DFT results

We ran r2SCAN ΔSCF on r2SCAN+rVV10 geometries on a surface Ga atom (bonded to 4 O, and to O of the adsorbate; 2.4 Å below the adsorbate-free surface's top heavy atom) beside intact adsorbed acetic acid on amorphous InGaZnO4 surface at a coverage of 6.9 OH per nm² (coverage 0.86 × 10¹⁴ cm⁻²) (remark: its lab check passed, but had no case like this; one small patch, and a learned potential made the glass; the surface is metastable, as it has a lower form; its calibration, in a metal, may not carry over) and found that its core-level Ga 2p3/2 binding energy (from the vacuum level of the adsorbate-free surface, calibrated to one measured line) is 1122.33 eV.
When a surface Ga atom (bonded to 4 N, and to Hf of the adsorbate; 1.2 Å below the adsorbate-free surface's top heavy atom) beside the adsorbed product of the step HfCl4 → HfCl3* + Cl* on pristine GaN (10-10) facet (coverage 1.01 × 10¹⁴ cm⁻²) is calculated with r2SCAN ΔSCF on r2SCAN+rVV10 geometries (remark: its lab check passed, but had no case like this; its calibration, in a metal, may not carry over; the product may have lower forms), the core-level Ga 2p3/2 binding energy (from the vacuum level of the adsorbate-free surface, calibrated to one measured line) is 1122.08 eV.
We ran HSE06 ΔSCF on r2SCAN+rVV10 geometries on a surface Ga atom (bonded to 4 O; 0.4 Å below the surface's top heavy atom; one of 4 alike) of bare β-Ga2O3(010) (remark: its lab check passed, but had no case like this; the surface is metastable, as it has a lower form; its calibration, in a metal, may not carry over) and found that its core-level Ga 2p3/2 binding energy (from the vacuum level, calibrated to one measured line) is 1123.40 eV.